Simulation summary

RuOF<sub>3</sub>* dissociation to RuOF<sub>2</sub>* + F* at the (0001) surface of ruthenium by rev-vdW-DF2 (remark: this method missed its lab check) -> activation energy from the adsorbed reactant 0.34 eV
O vacancy near the interface of SiO<sub>2</sub> on the polar faces of GaN, 5.9 Å into the amorphous SiO2 from interface 2, the N face, (000-1), of GaN against SiO2, at a site bonded to 2 Si by HSE06 hybrid DFT (remark: one site in one model) -> net spin moment of the cell at charge 0 0.00 μB, smallest Si-Si interatomic distance across the vacant site (charge state 0) 2.48 Å
gaseous ScPhCl2 by PBE0-D3(BJ) -> permanent dipole moment 3.91 D, energy of the highest occupied molecular orbital -7.83 eV, calculated frontier orbital energy gap 5.50 eV, zero-point energy (ZPE) 241.0 kJ mol⁻¹, standard molar entropy at 298 K 432 J/(mol K), harmonic frequency of the strongest IR band 474 cm^-1
non-crystalline Ga-Zn oxide of metal composition Ga:Zn = 2:1, Ga atom (neighbours O at 1.81, 1.84, 1.89, 2.01 and 2.34 Å; nearest metal Zn at 2.86 Å; 4.71 Å from the defect) at an O vacancy (charge +1; the missing O was bonded to 2 Ga and 1 Zn; nearest metals Ga at 1.4 Å, Ga at 1.8 Å, Zn at 2.6 Å, Ga at 3.5 Å and Zn at 3.6 Å) by LAK on r2SCAN geometries (remark: a learned potential made the glass; this form is never the stable one in HSE06) -> s-orbital spin population in the atom's PAW sphere 0.003 electrons, l = 1 projected spin population in the atom's PAW augmentation sphere 0.004 electrons, d contribution to the atomic spin moment inside the PAW sphere 0.001 electrons